First-principles data

Task: estimate the r2SCAN result for a Fe-on-In substitution (Fe$_{\mathrm{In}}$) in ordered In$_{0.125}$Al$_{0.875}$N (space group Cm) (an ordered alloy).
Answer: number of unpaired electrons (q = +1) 4, number of unpaired electrons (q = 0) 5, number of unpaired electrons (q = -1) 4, local magnetic moment on the Fe atom in charge state +1, within its PAW sphere 3.36 μ_B, local magnetic moment on the Fe atom in charge state 0, within its PAW sphere 3.89 μ_B and local magnetic moment on the Fe atom in charge state -1, within its PAW sphere 3.40 μ_B